Task: estimate the r²SCAN result for the Bi–Ga complex (Bi_Si–Ga_Si) in c-silicon (charge 0) (remark: such values missed their lab check; one k-point can split like atoms by about 0.3 eV; the frozen core may make Si's shifts 10 to 20% too large).
Answer: Si 2p ΔBE (initial state, defective minus perfect crystal, 3-atom average at 2.9 Å from the defect center) -0.34 eV, Si 2p ΔBE (initial state, defective minus perfect crystal, 3-atom average at 3.3 Å from the defect center) 0.21 eV, Si 2p ΔBE (initial state, defective minus perfect crystal, 5-atom average at 4.0 Å from the defect center) -0.03 eV and Si 2p ΔBE (initial state, defective minus perfect crystal, 3-atom average at 4.7 Å from the defect center) -0.10 eV